Computed values

PBEsol gives Y interface diffusion at the Rh(111) ∥ α-quartz SiO2(0001) CSL interface (O-terminated) (13:4 coincidence cell, rotation angle 13.9°, SiO2 strained by -1.5% and -1.5%) (remark: the same calculation in r2SCAN missed its lab check; an idealized interface) a migration energy of the substitutional yttrium–rhodium vacancy complex along [-101] of 3.74 eV and a migration energy of the substitutional yttrium–rhodium vacancy complex along [1-21] of 3.74 eV.